Computed values

Task: estimate the DLPNO-CCSD(T)/CBS//B3LYP-D4 plus ωB97M-V/SMD solvation with no outer waters and a literature proton hydration energy result for the aqueous-phase deprotonation [Al(OH)(H$_2$O)$_5$]²⁺ → [Al(OH)$_2$(H$_2$O)$_3$]⁺ + H⁺ + H$_2$O (remark: the same calculation in ωB97M-V/SMD missed its lab check; the method's mean absolute error on like measurements is 4.4 log units).
Answer: pKa value at 25 °C 0.3

Task: estimate the ωB97M-V/C-PCM//B3LYP-D4 result for the aqueous cleavage of the Si-N bond of Si(NH2)2F-NHSiH3 (a cluster model of silicon nitride) by water (helped by NH4⁺) (3 further explicit waters, etchant at 1 mol/L, associative path) (remark: this method missed its lab check; ωB97M-V's Si-N barriers are far below those from measured etch rates).
Answer: ΔG‡(25 °C, largest rise from reactants or any earlier minimum) 53.4 kJ/mol and decadic logarithm of the Eyring–Polanyi rate per bond in s⁻¹ at 25 °C with etchant at 1 mol dm⁻³ 3.4